Computed values

| crystal | space group | system | theory | remark | result |
|---|---|---|---|---|---|
| AgAsO$_5$Sn | No. 15 | vacant Ag site, equilibrated with the crystal's decomposition phases | r2SCAN with HSE06 band edges | further charges may be stable | formation energy with Fermi level in mid gap 0.85 eV |
| cubic diamond (C) | - | Cu on a lattice site | DFT-HSE06 | - | emission width at 300 K (electron capture at charge 0) 0.31 eV |
| AgKO | No. 139 | vacant Ag site | r2SCAN with HSE06 band edges | - | zero phonon line (electron capture at charge 0) 1.55 eV; relaxation energy (electron capture at charge 0) 0.37 eV; mean phonon energy (electron capture at charge 0) 40 meV; lower bound on the Huang Rhys factor (electron capture at charge 0) 9.2; classical barrier to nonradiative capture (electron capture at charge 0) 0.92 eV; emission peak if radiative (electron capture at charge 0) 1.17 eV |
| BaSnS3 | Pnma | (112) surface, ending in 2 S over 2 S and Sn | r2SCAN+rVV10 | - | computed gap at face 0.90 eV |